DFT results

Formula  Symmetry  Case  Functional  Remark  Result
CdCN2 (cadmium cyanamide)  #166  (11-20) surface, d_slab = 8.8 Å  r2SCAN+D3(BJ)  -  ionization potential (IP) 5.09 eV
CaAlGeO4F  C2/c  -  DFT-PBEsol  -  formation energy from the elements -2.78 eV/atom
Ag9Cu  #12  -  DFT-PBEsol  -  formation energy from the elements 0.03 eV/atom
grattarolaite (Fe3PO7)  -  neutral P on the Fe site, simulation box of 33 atoms  WC  not the ground state  total spin magnetic moment of the cell 38 μB; highest spin magnetic moment among all atomic sites 3.932 μB
NbFe  #221  -  PBEsol+DMFT  -  calculated E_g 0.00 eV
Ba2SeH2  #164  (10-11) surface, d_slab = 13.9 Å  DFT (LDA)  -  E_vac − E_CBM 1.24 eV
TiRh4Zn2Al  #123  vanadium at the Ti position, substituted fraction x = 1/4  DFT-HSE06  -  energy of substitution 1.37 eV
Mg2CdZn2Te5  I-4m2  Sb substituting for Mg, 1 in 6  PBEsol+D3  -  total spin magnetic moment of the cell 1 μB; highest spin magnetic moment among all atomic sites 0.512 μB
Cu2HfS3  P21/m  (010) surface, 5.5 Å film  DFT-r2SCAN  -  ionization potential (IP) 5.18 eV
MgAgAs-type TiPtGe  -  Mo at the Ge position, substituted fraction x = 1/8  optB88-vdW  -  total spin magnetic moment of the cell 2 μB; highest spin magnetic moment among all atomic sites 0.989 μB
SnGe4S3Te2  #160  (11-20) surface, d_slab = 8.1 Å  DFT-HSE06  -  ionization potential (IP) 5.03 eV
Mg2IrSi2  #127  neutral interstitial Ir, 40-site supercell, all Δμ = 0 relative to the elemental phases  DFT-r2SCAN  doubtful: it includes the strain energy of another functional's geometry  energy of formation -0.12 eV
Ba2PtCuZn6  R-3m  (11-20) surface, 9.9 Å film  DFT (LDA)  -  E_surf 1.36 J/m²
Mg4AgIn5  #123  (110) surface, d_slab = 6.8 Å  DFT-PBEsol  doubtful  DOS near E_F (about ±0.2 eV) 0.490 states/eV per atom
Ta3Al2C  #213  O at the C position, substituted fraction x = 1/4  DFT-PBEsol  -  calculated HOMO-LUMO gap 0.000 eV
Zn6S5Se  #8  neutral H interstitial, simulation box of 36 atoms  DFT-r2SCAN  -  calculated width of the largest electronic gap close to E_F 1.211 eV; calculated HOMO-LUMO gap 0.651 eV
Ca2NbN3  C2/c  (001) surface, 7.9 Å film  DFT-PBEsol  -  ionization potential (IP) 3.61 eV
Cu2Al3  #164  -  r2SCAN+rVV10  -  DOS near E_F (about ±0.4 eV) 0.222 states/eV per atom
CaYPt2  #123  neutral Pt on the Ca site, simulation box of 32 atoms  DFT-HSE06  -  DOS near E_F (about ±0.4 eV) 0.321 states/eV per atom
SnO (stannous oxide)  #19  N at the O position (site 2 of 2), substituted fraction x = 1/16  DFT-PBEsol  -  lattice constant a 5.014 angstrom; cell parameter along the b axis 5.132 angstrom; lattice parameter c 11.96 angstrom; ⟨d⟩ from the doped site to its 3 NNs 2.076 angstrom; volume change per atom 1.002 %
BaAu2SnS4  I222  P substituting for S, 1 in 16  r2SCAN+D3(BJ)  doubtful: it includes the strain energy of another functional's geometry  energy of substitution 1.67 eV
Sr3Pd6Sn3AsP2  #42  -  DFT-r2SCAN  -  average distance between As and its 5 nearest neighbours 2.659 angstrom
NaSrAs  #216  (110) surface, d_slab = 12.6 Å  rVV10  -  E_vac − E_CBM 3.13 eV
YIrSi  #62  Hf at the Y position, dopant: Hf, 25%  optB88-vdW  -  DOS near E_F (about ±0.4 eV) 0.440 states/eV per atom
Mo2Ga2C  P63/mmc  As substituting for Ga, 1 in 16  optPBE-vdW  doubtful: it includes the strain energy of another functional's geometry  energy of substitution -0.04 eV
SrInB2O6  #148  Pb at the In position, substituted fraction x = 1/4  DFT-HSE06  -  DOS near E_F (about ±0.4 eV) 0.343 states/eV per atom
Ba2PtInO6  Fm-3m  -  DFT-r2SCAN  -  DOS near E_F (about ±0.4 eV) 0.574 states/eV per atom
CoFe  #221  (110) surface, d_slab = 4.0 Å  PBEsol+SOC  -  workfunction 4.85 eV
Sn2Si3C2Ge3  C2  In substituting for Sn, 1 in 6  SCAN+rVV10  -  calculated HOMO-LUMO gap 0.000 eV
Ba6RuOsN6O  #146  -  SevenNet-0 (machine-learned potential)  -  formation energy from the elements -0.81 eV/atom
Ba4SnP  #123  neutral P on the Sn site, 24-site supercell, all Δμ = 0 relative to the elemental phases  DFT-r2SCAN  -  energy of formation -0.73 eV
LaCuS2  #156  (11-20) surface, d_slab = 8.1 Å  TASK  -  E_vac − E_CBM 1.45 eV